Simulation summary

Within r²SCAN, a Ca atom occupying an Ag lattice site (Ca_Ag) in tetragonal AISe (1 in 8) is found to have a ΔE_sub of -2.48 eV. Within r²SCAN, Ag substituting for Pd in Hf4PdGa in P4/mcc (1 in 4) is found to have a ΔE_sub of 1.73 eV. Within SOGGA, an Al atom occupying a Ni lattice site (Al_Ni) (site 3 of 3) in Ni5Co3 in Cmmm, orthorhombic (1 in 20) (remark: doubtful: it includes the strain energy of another functional's geometry) is found to have a ΔE_sub of -1.04 eV. Within MACE-MPA-0 (machine-learned potential), an Ag atom occupying an In lattice site (Ag_In) in InPd2Ce in P63/mmc, hexagonal (1 in 8) is found to have a ΔE_sub of 0.90 eV. Within BEEF-vdW, a Mg atom occupying an In lattice site (Mg_In) (8-fold site) in In3Zn8La3 in C2/m, monoclinic (1 in 6) (remark: doubtful: it includes the strain energy of another functional's geometry) is found to have a ΔE_sub of 0.08 eV. Within r2SCAN+D3(BJ), a Se atom occupying a S lattice site (Se_S) (site 4 of 5) in TaHf2S5Te in P3m1, trigonal (1 in 20) is found to have a ΔE_sub of 0.56 eV. Within PET-OMat-S (machine-learned potential), a Sc atom occupying a Ta lattice site (Sc_Ta) in WTa in P4/nmm, tetragonal (1 in 16) is found to have a ΔE_sub of 1.17 eV. Within r2SCAN+SOC, an As atom occupying a N lattice site (As_N) (site 3 of 3) in GaMg2PN4 in Pmn21, orthorhombic (1 in 16) (remark: doubtful: it includes the strain energy of another functional's geometry) is found to have a ΔE_sub of 2.81 eV. A Zr atom occupying a Hf lattice site (Zr_Hf) (site 1 of 2) in Hf4CaS8 in R-3m, rhombohedral (1 in 8) was studied in OFR2 (remark: doubtful: it includes the strain energy of another functional's geometry), where its ΔE_sub equals -0.13 eV. Within r2SCAN+SOC, Ga substituting for Al in Mg3Zn8Al in R3m (1 in 4) (remark: doubtful: it includes the strain energy of another functional's geometry) is found to have a ΔE_sub of 0.03 eV. Within HSE06, an I atom occupying a S lattice site (I_S) (site 3 of 3) in enargite-type Cu3SbS4 (1 in 16) is found to have a ΔE_sub of 1.13 eV. Cd substituting for Zn (next to 4 Te) in Zn3STe2 in C222 (1 in 12) was studied in HSE06 (remark: doubtful: it includes the strain energy of another functional's geometry), where its ΔE_sub equals 0.24 eV.